First-principles data

According to GGA-PBE, β-Sn3N4 (P63/m) (+1.5% axial strain in the [11-20] direction) has a volume of 17 Å³/atom.